Calculated properties

compound & theory & result \\
\hline
film of tetragonal BaTiO3(100) on La2O2S(01-11), lattice match 2 & r2SCAN+rVV10 with HSE06 band edges & valence band discontinuity ΔE_v (positive if higher in BaTiO3) -0.787 eV; conduction band discontinuity ΔE_c (positive if higher in BaTiO3) -1.59 eV \\
Ti5Si4(001)/MgO(100) stack & r2SCAN+rVV10 & shortest distance across the interface 1.97 Å; interface dipole 1.35 eV \\